Compound & Symmetry & Functional & Bulk modulus B0 [GPa] \\
\hline
La3Co2Sb3O14 & R-3m & r²SCAN+U & 167 \\
ScCo2B2 & I4/mmm & r²SCAN & 184 \\